Calculated properties

Calculations on a Sn atom (in C5H15N2O3Sn; bonded to O and 2 N, and to O of the surface) of the adsorbed product of the step O-SnMe(NMe2)2* + O3 → O-Sn(NMe2)2(OOOMe)* (earlier: SnMe(NMe2)3 binds at O-H and loses NMe2 as HNMe2) on hydroxylated α-cristobalite SiO2(101) (single silanols, 4.9 OH/nm²) (coverage 0.61 per nm²) with PBEsol ΔSCF on r2SCAN+rVV10 geometries (remark: its lab check passed, but had no case like this; its calibration, in a metal, may not carry over; the product may have lower forms) yield a Sn 3d5/2 binding energy (referenced to the vacuum level of the adsorbate-free surface, calibrated to one measured line) of 492.77 eV.

With PBEsol ΔSCF on r2SCAN+rVV10 geometries, we obtain for a Sn atom (bonded to 3 N, and to As of the surface) of intact adsorbed Sn(NMe2)4 on clean GaAs(110) slab (coverage 0.74 per nm²) (remark: its lab check passed, but had no case like this; partly dissociated, with a bond stretched by over 18%; its calibration, in a metal, may not carry over) a Sn 3d5/2 binding energy (referenced to the vacuum level of the adsorbate-free surface, calibrated to one measured line) of 490.77 eV.